Hf2ON2 (P1, No. 1); DFT (r2SCAN); n-type DOS effective mass 0.67 m0; effective density of states for electrons at T = 300 K 1.4e+19 per cm³; energy offset of the second conduction band from the first 0.60 eV; hole effective mass mp* 2.5 m0; m*_DOS,h 3.8 m0; effective density of states in the valence band at 300 K 1.9e+20 per cm³
CsV(PO4)2 (C2/m, No. 12); DFT (r2SCAN); mean atomic volume 15.4 Å^3/atom
BaW2O6(TeO3) (Pnma, No. 62); DFT (r2SCAN); ΔHf -2.29 eV/atom
Ti2RhGe2 (C2/m, No. 12); DFT (r2SCAN); ratio of absorption cross-section to particle volume for a small sphere suspended in water at wavelengths of 400 to 700 nm 15 μm²/μm³; ratio of absorption cross-section to particle volume for a small sphere suspended in water at wavelengths of 700 to 1350 nm 4.7 μm²/μm³
K2Ag2ZrS4 (C222, No. 21); r2SCAN+rVV10; energy separation ΔE to the next valence band 0.20 eV
BaScIO6 (P312, No. 149); DFT (r2SCAN); principal EFG component Vzz at the Ba site -9.95 ×10²¹ V/m²; Ba-site field-gradient asymmetry parameter 0.00; magnitude of e²qQ/h at the Ba site 56.8 MHz; highest-frequency Ba NQR line 28.4 MHz; principal EFG component Vzz at the Sc site 3.07 ×10²¹ V/m²; Sc-site field-gradient asymmetry parameter 0.00
CuAuO2 (I4122, No. 98); DFT (r2SCAN); mean atomic volume 12.8 Å^3/atom
Mn5GaS8 (F-43m, No. 216); DFT (r2SCAN) (remark: metallic, and in good metals electrons carry most of the heat); K/μ 4.00; longitudinal wave speed cL 5.16 km/s; shear wave velocity 2.23 km/s; average sound velocity 2.52 km/s; Debye temperature TD 282 K; glass limit of κ_lat 0.76 W m⁻¹ K⁻¹